First-principles data

Q: What does DFT-r2SCAN give for a (013)-oriented NbV2W7 surface (P2/m)?
A: The surface energy is 3.41 J/m².

Q: What does DFT-r2SCAN give for a (001)-oriented T2-B2SiTa5 surface (I4/mcm)?
A: The surface energy is 2.96 J/m².